DFT results

HSE06 (VASP) run on O2 on V(110), with oxygen at 3/8 ML, beside the pair finished: O2 dissociation barrier = 0.075 eV, O2 dissociative adsorption energy = -8.77 eV, work function before O2 arrives = 4.90 eV
BEEF-vdW (Quantum ESPRESSO, free layers: 2, layers: 4) run on O2 on -4.8%-strained Re(0001) at an oxygen coverage of 3/4 ML finished: O2 dissociation barrier = 0.56 eV, O2 dissociative adsorption energy = -5.33 eV
r²SCAN (VASP) run on O2/Os(0001) system at 3/4 ML O precoverage finished: O2 dissociation barrier = 0.69 eV, O2 dissociative adsorption energy = -2.53 eV, work function before O2 arrives = 6.08 eV
r²SCAN (VASP) run on O2 on the bare Ag(111) surface finished: O2 dissociation barrier = 0.62 eV, O2 dissociative adsorption energy = -0.921 eV, work function before O2 arrives = 4.50 eV